{"formula": "water attack on cluster-modeled HfO2 (Hf(OH)3-OHf(OH)3) with Hf-O bond rupture in aqueous solution", "case": "neat H₂O, hydrolytic route, 3 added explicit H₂O", "xc": "r²SCAN-D4/SMD//B3LYP-D4", "remark": "this method missed its lab check; the change with temperature is unreliable; the metal has fewer neighbors than in many solids, so may react far more easily than its film; the metal may hold too few waters; ωB97M-V's barriers on metals are below measured ones; forms with a further bridge, which can be much lower, were left out", "log10 of the Eyring rate constant per bond (s⁻¹) in pure water at 80 °C": 3.9, "log10 of the Eyring rate constant per bond (s⁻¹) in pure water at 160 °C": 5.4}
{"formula": "niobium phosphide", "sg": "I41md", "case": "freestanding [110]-oriented nanowire, 0.42 nm in diameter,, wire stoichiometry Nb2P2, 4 atoms in the 1D unit cell, temperature 300 K, axial current flow", "xc": "RPBE on rescaled r²SCAN geometries", "remark": "not checked against measurements; the relaxation wasn't fully converged", "ballistic conductance Gb [G₀]": 1.68, "Sharvin conductance per unit area [×10¹⁵ S/m²]": 0.946, "ballistic conductance per unit area relative to bulk": 13.8, "ratio of electrical conductivity to that of the bulk for a common constant relaxation time": 23.5, "relative contribution of the majority spin channel to the total ballistic conductance [%]": 60}
{"formula": "Si(100)-(2×1), with one F on each dimer atom", "case": "surface F atom (bonded to Si; level with the adsorbate-free surface's top heavy atom) beside reacted GaMe3 (split into C2H6Ga (on Si) and CH3 (on Si)), coverage 0.85 per nm²", "xc": "PBEsol ΔSCF on r²SCAN+rVV10 geometries", "remark": "its lab check passed, but had no case like this; other products may be lower", "F 1s XPS binding energy referred to the vacuum level of the surface before adsorption and calibrated to a single measured peak [eV]": 692.74}
{"formula": "HfZrO4", "sg": "P21", "case": "As on O's site, an ordered alloy, on the 2a site with 2 Zr + 1 Hf + 1 O neighbours at a mean 2.21 Å", "xc": "HSE06 hybrid DFT", "remark": "an unsure finite-size correction; the host's gap may be too narrow; not checked against measurements", "(+7/+5) transition level above the valence band [eV]": 1.99, "(+7/+5) transition level below the conduction band [eV]": 3.75}
{"formula": "bare, unpassivated (110) RuAl", "case": "Cl atom (bonded to W) of intact adsorbed WOCl4, coverage = 1.00/nm2", "xc": "r²SCAN+rVV10", "remark": "at best metastable, as a reacted form is lower", "Cl–W bond length [angstrom]": 2.33, "height above the topmost non-hydrogen atom of the adsorbate-free surface [angstrom]": 4.5}
{"formula": "polar orthorhombic ZrO2 (space group 29) with a cation-site Ti fraction of 12.5%", "case": "no applied stress, random alloy modelled by one Zr28Ti4O64 SQS, single-domain, axis convention: 1 the longest axis, 3 parallel to P on the fluorite-referenced branch", "xc": "DFT-LDA", "remark": "not checked against measurements", "stress-form piezoelectric constant (e33) [C m⁻²]": -2.15, "stress-form piezoelectric constant (e31) [C m⁻²]": -2.22, "stress-form piezoelectric constant (e32) [C m⁻²]": -2.21, "stress-form piezoelectric constant (e15) [C m⁻²]": -0.40, "stress-form piezoelectric constant (e24) [C m⁻²]": 0.88}
{"formula": "cassiterite (tin dioxide)", "case": "As_Sn defect, lowest formation energy configuration for each q", "xc": "r2SCAN meta-GGA", "remark": "not checked against measurements", "trace of the relaxation volume tensor for q = +1, EF at the VBM [Å³]": -10.4, "trace of the relaxation volume tensor for q = +1, EF at the CBM [Å³]": -1.8, "gradient of formation energy against tensile biaxial strain, (001) plane, charge +1, p-type limit (EF at VBM) [meV/%]": 132, "dE^f/dε under [100] uniaxial tension, charge state +1, EF = EV [meV/%]": 26}
{"formula": "amorphous InGaZnO4 with a low mass density of 4.75 g cm⁻³", "case": "O atom (bonded to 1 Ga and 2 Zn at 1.80 to 1.97 Å), melt-quench model no. 1, without defects", "xc": "HSE06 on r²SCAN geometries", "remark": "such values missed their lab check; a learned potential made the glass", "¹⁷O quadrupolar coupling constant C_Q [MHz]": -5.45}
{"formula": "hexafluorobutadiene adsorbed on bare Rh(111)", "case": "molecularly adsorbed at 1.01 per nm²", "xc": "vdW-DF2", "remark": "the same calculation in r2SCAN+rVV10 missed its lab check", "electronic adsorption energy ΔE_ads, exothermic negative [eV]": -1.57}
{"formula": "CH2NH adsorbed on Al/Co-terminated CoAl(110)", "xc": "rev-vdW-DF2", "remark": "this method missed its lab check", "adsorbate binding energy (negative = attractive) [eV]": -2.01, "formation energy referenced to gas-phase CH4, NH3 and H2 [eV]": 0.40}
{"formula": "amorphous In-Ga-Zn-O (In:Ga:Zn = 2:1:1)", "case": "metal with a share of the trapped electrons at an O vacancy (charge 0)", "xc": "r2SCAN meta-GGA", "remark": "such values missed their lab check, which had only other elements; a learned potential made the glass; some sites may ionize in a larger cell; some sites include a lasting rearrangement of the glass", "mean absolute ¹¹⁵In NQCC (C_Q) for the 8 sites with 5 O in the first coordination shell [MHz]": 217}
{"formula": "freestanding HfO2 membrane with (110) faces and 8 cation layers, derived from the monoclinic P21/c polymorph", "case": "p(1×2) cell, clean slab", "xc": "one-shot HSE06 on r²SCAN+rVV10 orbitals and geometries", "remark": "not checked against measurements; the k-mesh can miss a band edge", "two-surface average ionization energy (IE) [eV]": 6.83, "χ (mean of both faces) [eV]": 1.52, "calculated band gap (counting any surface states) [eV]": 5.32}
{"formula": "V_N near the SiO2/GaN(1-100) interface", "case": "0.5 Å into the GaN from interface 1, total charge +2, reaction: H in the N vacancy → the vacancy + H on a nearby anion", "xc": "r2SCAN meta-GGA", "remark": "one path at one site in one model; not checked against measurements", "activation barrier in the forward direction [eV]": 2.25, "ETS − EFS [eV]": 2.93, "ΔE_rxn [eV]": -0.68}
{"formula": "AlH2Cl adsorbed on Al/Ir-terminated IrAl(110)", "xc": "optB88-vdW//rev-vdW-DF2", "remark": "the same calculation in rev-vdW-DF2 missed its lab check; a bond is so stretched that an adsorbate may be little more than its pieces", "adsorbate binding energy (negative = attractive) [eV]": -3.40, "formation energy relative to Al(s), HCl(g) and H2(g) [eV]": -3.79}
{"formula": "reaction Mo(PhEt)2* → Mo(PhEt)* + PhEt* on Mo(110) precovered with 9.1 H per nm²", "case": "1.75 nm² cell, PhEt: ethylbenzene", "xc": "harmonic transition-state theory on rev-vdW-DF2", "remark": "this method missed its lab check on clean surfaces' barriers; the path may rise further; any barrier to entering the layer is left out; only an estimate, as no saddle converged; may be too fast, as any rise to the separated fragments isn't counted", "log10 of the reactive sticking probability at 300 °C, assuming no blocking by the layer": 0.0}
{"formula": "perovskite-phase SrTiO3", "case": "+3% biaxially strained (110) film, Cc structure", "xc": "DFT (PBEsol)", "remark": "not checked against measurements", "lowest zone-center optical phonon frequency of the 20-atom cell without LO-TO splitting [1/cm]": 42, "frequency of the highest zone-center optical mode (20 atoms per cell, no LO/TO splitting) [1/cm]": 793}
{"formula": "non-crystalline In-Ga oxide of metal composition In:Ga = 1:1", "case": "O atom (bonded to 2 In and 1 Ga; 3.51 Å from the defect) at interstitial H (charge +1; as a hydroxyl; nearest metals In at 2.7 Å, In at 2.7 Å, Ga at 2.8 Å, In at 2.8 Å and In at 2.9 Å)", "xc": "r2SCAN meta-GGA", "remark": "such values missed their lab check; a learned potential made the glass; includes a lasting rearrangement of the glass", "¹⁷O quadrupolar coupling constant C_Q [MHz]": 5.39, "quadrupole asymmetry parameter η": 0.13}
{"formula": "Ga-substituted Al0.67Sc0.33N in the layered hexagonal phase, kept flat, with Ga at 50% cation-site occupancy", "case": "fully relaxed Ga24Sc16Al8N48 supercell, one special quasi-random structure", "xc": "HSE06 on r²SCAN+rVV10 geometries", "remark": "not checked against measurements", "energy relative to the wurtzite phase [meV per formula unit]": 188.8}
{"formula": "rutile TiO2 with 1 Er for Ti and 1 interstitial H in 8 formula units", "case": "lowest arrangement found, stress-free, space group P1, the ideal rutile cell's axes a ≤ b, single domain at 0 K and fixed strain", "xc": "r²SCAN+rVV10 with PBEsol's Born charges and ε∞", "remark": "this method missed its lab check; the cell is polar, so this may be a frozen ferroelectric's response; undoped rutile TiO2 comes out much too soft", "avg. static dielectric constant κ": 69.9, "a-axis static dielectric constant": 65.5, "static dielectric constant along b": 69.1, "zero-frequency relative permittivity for E ∥ c": 75.0}
{"formula": "gas-phase reaction HfCl2(NH2)2⁻ → HfCl2(NH2) + NH2⁻", "xc": "ωB97M-V//ωB97X-D3(BJ)", "remark": "not checked against measurements", "dissociation energy D_0 [eV]": 4.16}
{"formula": "gaseous SiCpMe2", "case": "name: (cyclopentadienyl)dimethylsilicon", "xc": "CCSD(T)//ωB97X-D3(BJ)", "remark": "not checked against measurements", "vertical ionization energy [eV]": 7.12, "adiabatic ionisation energy [eV]": 5.56, "VEA [eV]": 0.62, "electron affinity E(optimized neutral) − E(optimized anion) [eV]": 1.31, "vertical electron detachment energy of the anion [eV]": 1.93}
{"formula": "h-BN", "sg": "P63/mmc", "case": "Nb on B's site", "xc": "r²SCAN+rVV10", "nearest-neighbor Nb-N distance (charge state +2) [angstrom]": 1.87, "magnitude of the Nb displacement from its lattice site for defect charge +2 [angstrom]": 1.07, "nearest-neighbor Nb-N distance (charge state +1) [angstrom]": 1.92, "magnitude of the Nb displacement from its lattice site for defect charge +1 [angstrom]": 1.19, "nearest-neighbor Nb-N distance (charge state 0) [angstrom]": 1.97, "magnitude of the Nb displacement from its lattice site for defect charge 0 [angstrom]": 1.27}
{"formula": "reaction Ni(EtCp)2* → Ni(cyclo[C(CHCH3)CHCHCHCH])(EtCp)* + H* on Al/Ni-terminated NiAl(110)", "xc": "harmonic transition-state theory on RPBE//rev-vdW-DF2", "remark": "the reactant is unbound in this method, so this means little", "log10(k1/s⁻¹), forward step, T = 200 °C": 1.0, "log10(k1/s⁻¹), forward step, T = 300 °C": 3.0, "log10(k1/s⁻¹), forward step, T = 400 °C": 4.4}
{"formula": "a vacancy of Ge in free-standing monolayer GeSe (puckered)", "xc": "HSE06 hybrid DFT", "remark": "one charge is never the lowest in HSE06 (negative U); such values missed their lab check", "(0/-1) acceptor level above the valence band [eV]": 1.16, "(0/-1) acceptor level below the conduction band [eV]": 0.74, "charge-state transition energy E(0/-1) on the absolute vacuum scale [eV]": -3.95}
{"formula": "gaseous In(NH2)", "case": "name: amidoindium", "xc": "ωB97M-V//ωB97X-D3(BJ)", "remark": "not checked against measurements", "vertical ionization energy [eV]": 8.65, "adiabatic ionisation energy [eV]": 7.90}
{"formula": "P21/c monoclinic phase of HfO2 with Al dopants at 6.25% of cation sites and charge-neutralizing O vacancies at 1.56% of sites", "case": "in-plane lattice fixed to the polar phase's (111) plane at -2% biaxial strain, most stable orientation of this phase, one Hf30Al2O63 special quasirandom structure", "xc": "r²SCAN+rVV10", "remark": "the monoclinic phase is strongly distorted", "Z*(Al), mean [e]": 3.30, "Z*(Hf), mean [e]": 5.11, "Z*(O), mean [e]": -2.54}
{"formula": "bare Pt(111) slab", "case": "MoO2Cl2 adsorbed on a full inhibitor layer of aniline (bound by aniline → aniline*; 1.8 per nm²), at a gas pressure of 10 Pa, in a 1.67 nm² simulation cell", "xc": "transition-state theory on optB88-vdW//r²SCAN+rVV10", "remark": "not checked against measurements; with estimated vibrations", "log10(equilibrium coverage) of the molecularly adsorbed species at 400 °C, as a fraction of sites and with reactions neglected": -4.3}
{"formula": "gallium antimonide", "case": "Si_i defect", "xc": "r²SCAN+rVV10 with HSE06 band edges", "remark": "a lower state may be missing; a charge may not be stable", "lower limit of the stable charge states [e]": -1}
{"formula": "gas-phase dissociative electron attachment e⁻ + HfCp2(NH2) → HfCp2⁻ + NH2", "xc": "ωB97M-V//ωB97X-D3(BJ)", "remark": "not checked against measurements", "thermochemical threshold at 0 K [eV]": 4.54}
{"formula": "B2 RuSc", "xc": "RPBE", "remark": "not checked against measurements", "squared free-carrier (Drude) plasma energy [eV²]": 51.6}
{"formula": "5-layer stack of WSe2 in AbA CaC AbA CaC AcA stacking", "case": "sites labeled bottom to top, uppercase for anions and lowercase for cations", "xc": "r²SCAN+rVV10", "remark": "not checked against measurements", "conduction-band minimum (CBM) located 0.53 of the way from Γ to K, measured from the upper-surface vacuum level [eV]": -3.802, "CBM weight on layer 1 from the bottom [%]": 6, "CBM weight on layer 2 from the bottom [%]": 20, "CBM weight on layer 3 from the bottom [%]": 24, "CBM weight on layer 4 from the bottom [%]": 34, "CBM weight on layer 5 from the bottom [%]": 17}
{"formula": "reaction AlI* → Al* + I* on Al-terminated γ-TiAl(110)", "xc": "harmonic transition-state theory on RPBE//rev-vdW-DF2", "remark": "may include the slab's own magnetism", "log10(k1/s⁻¹), forward step, T = 200 °C": 3.9, "log10(k1/s⁻¹), forward step, T = 300 °C": 5.4, "log10(k1/s⁻¹), forward step, T = 400 °C": 6.5, "lg(k_rev/s⁻¹) at 300 °C, site-normalised, unit coverages": 12.5, "log10 γ at 300 °C, γ = reaction probability per gas-surface collision": 0.0}